{"formula": "Ta4N5", "sg": "I4/m", "case": "H trapped at a vacancy of N, the lowest of the inequivalent N sites", "xc": "PBEsol on rescaled r2SCAN geometries", "remark": "not checked against measurements", "log10 of the vacancy-to-host-atom ratio at which half of the hydrogen is trapped at 100 °C": -20.4, "log10 of the vacancy-to-host-atom ratio at which half of the hydrogen is trapped at 400 °C": -11.3, "log10 of the vacancy-to-host-atom ratio at which half of the hydrogen is trapped at 800 °C": -7.2}